PET-MAD-S 1.6 (machine-learned potential) run on YRhAu2 (space group I-4m2), (100) surface, 6.2 Å film finished: surface energy per unit area = 1.4 J m⁻²
PBEsol0 run on Pb7SnS8 (space group P4/mmm) finished: calculated largest energy gap near the Fermi level = 0.690 eV, calculated gap between the highest occupied and lowest unoccupied levels = 0.690 eV
HSE06 run on Mn4C (space group Pm-3m), neutral manganese vacancy defect (14-fold site), 40-atom cell, C-rich (remark: doubtful: it includes the strain energy of another functional's geometry) finished: defect formation enthalpy ΔHf = 1.2 eV
PBEsol run on ordered Mg0.5Cd0.5ZnSiO4 (space group Pm) finished: cell volume per atom = 10 Å^3/atom
LDA run on CoNi2CuAl4 (space group R-3m), neutral Al-on-Ni antisite, 32-atom cell finished: density of states within about 0.4 eV of the Fermi energy = 0.379 states/eV per atom
r²SCAN run on Ag2ZnSnS3Te (space group P1), phosphorus replacing tellurium, 1 in 4 finished: a-axis length = 5.606 angstrom, lattice constant b = 5.603 angstrom, lattice parameter c = 7.312 angstrom, average nearest-neighbor distance at the 4-coordinate dopant site = 2.433 angstrom, volume change per atom = -2.171 %
r²SCAN run on ordered ZrAuAl0.75Ga0.25 (space group P-43m) finished: Debye temperature from elastic constants = 314.4 K
r²SCAN run on CdSnGe2O6(001) (space group C2/c), 10.5 Å film finished: ionization energy = 5.8 eV